| Formula | Symmetry | System | Functional | Remark | Result |
|---|---|---|---|---|---|
| (110)-oriented NiAlGe surface | F$\bar{4}$3m, No. 216 | 5.9-Å-thick slab | r²SCAN+rVV10 | - | density of states within about 0.2 eV of the Fermi energy 0.391 states/eV per atom |
| Mo2IrCo | P4/mmm | - | HISS | - | density of states within about 0.2 eV of the Fermi energy 0.359 states/eV per atom; Fermi velocity averaged over the Fermi surface 8.605 10⁵ m/s |
| (11$\bar{2}$0)-oriented TaMo$_{2}$CN$_{2}$ surface | P$\bar{6}$m2, No. 187 | 5.8-Å-thick slab | optB88-vdW | - | density of states within about 0.2 eV of the Fermi energy 0.574 states/eV per atom |
| (001)-oriented IrNiSi surface | P4/nmm, No. 129 | 11.9-Å-thick slab | r²SCAN | - | density of states within about 0.2 eV of the Fermi energy 0.815 states/eV per atom |
| (0001)-oriented Ti$_{3}$Nb$_{2}$Al$_{2}$ surface | R$\bar{3}$m, No. 166 | 13.3-Å-thick slab | GGA-PBEsol | - | density of states within about 0.2 eV of the Fermi energy 1.185 states/eV per atom |
| (010)-oriented Ca$_{7}$Pd$_{2}$Au$_{2}$ surface | Imm2, No. 44 | 7.6-Å-thick slab | GGA-PBEsol | - | density of states within about 0.2 eV of the Fermi energy 0.755 states/eV per atom |
| (10$\bar{1}$0)-oriented YbCuBi surface | P6$_{3}$mc, No. 186 | 11.9-Å-thick slab | r²SCAN | doubtful | density of states within about 0.2 eV of the Fermi energy 2.613 states/eV per atom |
| (001)-oriented YCo$_{4}$Sn$_{6}$ surface | I$\bar{4}$2m, No. 121 | 13.9-Å-thick slab | r²SCAN | - | density of states within about 0.2 eV of the Fermi energy 0.601 states/eV per atom |
| Sc$_{5}$Au$_{4}$In | P4/mmm, No. 123 | - | rMS-RPBEl | - | density of states within about 0.2 eV of the Fermi energy 0.635 states/eV per atom |
| (100)-oriented Fe$_{2}$NiGa surface | I4/mmm, No. 139 | 3.5-Å-thick slab | GGA-PBEsol | - | density of states within about 0.2 eV of the Fermi energy 1.017 states/eV per atom; spin polarization near E$_{F}$ -54.02 %; maximum local spin moment 2.526 μB |
| titanium monotelluride | P4/nmm, No. 129 | two-dimensional crystal, 2-layer slab | r²SCAN | - | density of states within about 0.2 eV of the Fermi energy 0.750 states/eV per atom |
| (110)-oriented Mn$_{2}$Ag$_{2}$AsS$_{6}$ surface | C2/m, No. 12 | 5.1-Å-thick slab | GGA-PBEsol | not the ground state | density of states within about 0.2 eV of the Fermi energy 0.483 states/eV per atom; spin polarization near E$_{F}$ 93.93 %; maximum local spin moment 3.251 μB |
| (10$\bar{1}$0)-oriented ScPdP surface | P$\bar{6}$2m, No. 189 | 5.7-Å-thick slab | r²SCAN+SOC | - | density of states within about 0.2 eV of the Fermi energy 0.468 states/eV per atom |
| (100)-oriented Mg$_{2}$Pd$_{2}$In$_{3}$ surface | C2/m, No. 12 | 4.6-Å-thick slab | HSE | doubtful | density of states within about 0.2 eV of the Fermi energy 0.453 states/eV per atom |
| CoPd$_{2}$Ni$_{5}$ | Immm, No. 71 | - | r²SCAN | - | density of states within about 0.2 eV of the Fermi energy 0.954 states/eV per atom; spin polarization near E$_{F}$ -68.95 %; maximum local spin moment 2.055 μB |
| (010)-oriented orthorhombic tungsten phosphide surface | - | 6.5-Å-thick slab | GGA-PBEsol | - | density of states within about 0.2 eV of the Fermi energy 0.641 states/eV per atom |